compound & symmetry & system & theory & remark & result \\
\hline
LuAP (lutetium orthoaluminate) & - & (100) surface plane, top layer 2 O, then Lu & r2SCAN meta-GGA & - & E − E$_{VBM}$ of occupied surface states 0.50 eV; surface LUMO depth below the bulk conduction band minimum 2.33 eV; direction-averaged surface stress (tensile positive) 1.5 N/m \\
rhodochrosite (manganese(II) carbonate) & R$\bar{3}$c, No. 167 & (10$\bar{1}$4) surface plane, top layer O, then MnCO & r²SCAN+U & - & E − E$_{VBM}$ of occupied surface states 0.23 eV; direction-averaged surface stress (tensile positive) 1.4 N/m \\
BaPd2S4 & P21/m & (201) surface, ending in S (out of 3 S) over S, 2 S (out of 3 S) and BaPd & r2SCAN meta-GGA & - & E − E$_{VBM}$ of occupied surface states 0.50 eV; direction-averaged surface stress (tensile positive) 0.2 N/m \\
KAsF6 & R-3 & (11-20) surface, ending in F over F and F & r2SCAN meta-GGA & - & E − E$_{VBM}$ of occupied surface states 0.13 eV; direction-averaged surface stress (tensile positive) 0.2 N/m \\
(10$\bar{1}$4)-oriented SrHf$_4$As$_6$O$_{24}$ surface & R$\bar{3}$, No. 148 & top layer O, then Hf$_2$O$_2$ & r2SCAN meta-GGA & - & E − E$_{VBM}$ of occupied surface states 1.03 eV; surface LUMO depth below the bulk conduction band minimum 0.34 eV; direction-averaged surface stress (tensile positive) 0.3 N/m \\
(111)-oriented bismuth indate surface & C2/c, No. 15 & top layer half a layer of O, then Bi & r2SCAN meta-GGA & - & E − E$_{VBM}$ of occupied surface states 0.22 eV; direction-averaged surface stress (tensile positive) 1.4 N/m \\
(112)-oriented lutetium orthotantalate surface & I4$_1$/a, No. 88 & top layer O, then 2 O & r2SCAN meta-GGA & - & E − E$_{VBM}$ of occupied surface states 0.37 eV; surface LUMO depth below the bulk conduction band minimum 0.11 eV; direction-averaged surface stress (tensile positive) 1.6 N/m \\
ZnCN2 & I-42d & (110) surface, ending in N over C & r2SCAN meta-GGA & - & E − E$_{VBM}$ of occupied surface states 0.61 eV; direction-averaged surface stress (tensile positive) -0.4 N/m \\
(101)-oriented Cu$_2$BaO$_2$ surface & I4$_1$/amd, No. 141 & top layer half a layer of Cu, then BaO & r2SCAN meta-GGA & - & E − E$_{VBM}$ of occupied surface states 0.12 eV; direction-averaged surface stress (tensile positive) 0.9 N/m \\
(110)-oriented ReO3-type aluminum trifluoride surface & - & top layer half a layer of F, then AlF & r2SCAN meta-GGA & - & E − E$_{VBM}$ of occupied surface states 2.09 eV; direction-averaged surface stress (tensile positive) -1.0 N/m \\
(001)-oriented strontium scandate surface & Pnma, No. 62 & top layer O, then SrO & r2SCAN meta-GGA & - & E − E$_{VBM}$ of occupied surface states 0.28 eV; surface LUMO depth below the bulk conduction band minimum 0.14 eV; direction-averaged surface stress (tensile positive) -0.2 N/m \\
CoSi3P3 & P21 & (001) surface, ending in Si over SiP & r2SCAN meta-GGA & - & E − E$_{VBM}$ of occupied surface states 0.76 eV; surface LUMO depth below the bulk conduction band minimum 0.40 eV; direction-averaged surface stress (tensile positive) -0.7 N/m \\
(01$\bar{1}$2)-oriented barium orthoborate surface & R$\bar{3}$c, No. 167 & top layer O, then Ba & r2SCAN meta-GGA & - & E − E$_{VBM}$ of occupied surface states 0.52 eV; direction-averaged surface stress (tensile positive) 0.3 N/m \\
SrCuSeF & P4/nmm & (101) surface, ending in Se over CuF & r2SCAN meta-GGA & - & E − E$_{VBM}$ of occupied surface states 0.25 eV; surface LUMO depth below the bulk conduction band minimum 0.11 eV; direction-averaged surface stress (tensile positive) 0.5 N/m \\
(100)-oriented ZnSr$_2$BaO$_4$ surface & Cmcm, No. 63 & top layer ZnSr2BaO4, then ZnSr2BaO4 & r2SCAN meta-GGA & - & E − E$_{VBM}$ of occupied surface states 0.90 eV; surface LUMO depth below the bulk conduction band minimum 0.67 eV; direction-averaged surface stress (tensile positive) 0.6 N/m \\
(130)-oriented lithium indium double tungstate surface & C2/c, No. 15 & top layer O (out of LiO), then half a layer of O, half a layer of In$_2$W$_2$O$_2$, O, half a layer of O, O, O, Li (out of LiO) and WO & r2SCAN meta-GGA & - & E − E$_{VBM}$ of occupied surface states 0.23 eV; direction-averaged surface stress (tensile positive) 0.5 N/m \\
Ba3GaS4Br & Pnma & (100) surface, ending in Br over S & r²SCAN+rVV10 & - & E − E$_{VBM}$ of occupied surface states 0.66 eV; surface LUMO depth below the bulk conduction band minimum 0.27 eV; direction-averaged surface stress (tensile positive) -0.3 N/m \\
KTb2CuS4 & Cmcm & (001) surface, ending in half a plane of KCuS over S & r2SCAN meta-GGA & 4f levels left out & E − E$_{VBM}$ of occupied surface states 0.47 eV; direction-averaged surface stress (tensile positive) 0.1 N/m \\
MgScRhO4 & Imma & (101) surface, ending in half a plane of Sc over Mg & r2SCAN meta-GGA & - & E − E$_{VBM}$ of occupied surface states 0.36 eV; surface LUMO depth below the bulk conduction band minimum 0.13 eV; direction-averaged surface stress (tensile positive) -1.2 N/m \\
(111)-oriented spinel MgY$_2$Se$_4$ surface & - & top layer half a layer of Y, then Mg & r²SCAN+rVV10 & - & E − E$_{VBM}$ of occupied surface states 0.44 eV; direction-averaged surface stress (tensile positive) 0.1 N/m \\
NiAl2O4 & P4122 & (100) surface, ending in half a plane of Ni2O4 over NiAl3O4 & r²SCAN+U & - & E − E$_{VBM}$ of occupied surface states 0.36 eV; surface LUMO depth below the bulk conduction band minimum 1.86 eV; direction-averaged surface stress (tensile positive) 1.7 N/m \\
(011)-oriented AgLaBaS$_3$ surface & Cmcm, No. 63 & top layer Ag, then S & r²SCAN+rVV10 & - & E − E$_{VBM}$ of occupied surface states 0.45 eV; direction-averaged surface stress (tensile positive) 1.0 N/m \\
(10$\bar{1}$)-oriented strontium metaniobate surface & C2/m, No. 12 & top layer O, then O and Nb & r2SCAN meta-GGA & - & E − E$_{VBM}$ of occupied surface states 0.78 eV; direction-averaged surface stress (tensile positive) 1.7 N/m \\
CrGeWO6 & P42nm & (110) surface, ending in O (out of 3 O) over 2 O (out of 3 O) and Cr2Ge2W2O6 & r²SCAN+U & - & E − E$_{VBM}$ of occupied surface states 0.97 eV; surface LUMO depth below the bulk conduction band minimum 0.20 eV; direction-averaged surface stress (tensile positive) 1.0 N/m \\